First-principles data

When wurtzite indium arsenide (under biaxial strain of -1.2% in the (11-20) plane) is calculated with LDA, the lowest optical phonon frequency at Γ (imaginary shown as negative) is 34.61 cm^-1.
We ran PBE on GeCuPF in P4/mmm, no. 123 and found that its lowest optical phonon frequency at Γ (imaginary shown as negative) is -195.4 cm^-1.
When cassiterite (tin dioxide) (under biaxial strain of +2% in the (110) plane) is calculated with SevenNet-0 (machine-learned potential), the lowest optical phonon frequency at Γ (imaginary shown as negative) is 123.9 cm^-1.
We ran Tersoff (force field) on ordered Ge0.75Si0.25 in R3m, no. 160 (under biaxial strain of -2.4% in the (11-20) plane) and found that its lowest optical phonon frequency at Γ (imaginary shown as negative) is 115.0 cm^-1.